Calculated properties

Compound, Space group, Case, Method, Density of states within about 0.2 eV of the Fermi level [states/eV per atom], Drude plasma energy (mean over directions) [eV], Drude plasma energy (in the basal plane) [eV], Drude plasma energy (along c) [eV], "Resistivity times mean free path, ρλ (mean over directions) [10⁻¹⁶ Ω m²]", "Resistivity times mean free path, ρλ (in the basal plane) [10⁻¹⁶ Ω m²]"
tetragonal GaZn2BaGe, "I-4m2, #119", at the lattice parameters of BaAu2GaGe, PBEsol, 0.431, 4.327, 4.486, 3.989, 17.52, 16.41